First-principles data

With r2SCAN+D3(BJ), we obtain for TeSe3O8 (Ama2) a mean interatomic distance between tellurium and its 3 nearest neighbouring atoms of 1.913 Å.
With DFT-PBEsol, we obtain for Au6Sb3Te2Se (Cm) a mean interatomic distance between tellurium and its 3 nearest neighbouring atoms of 2.753 Å and a mean interatomic distance between selenium and its 3 nearest neighbouring atoms of 2.695 Å.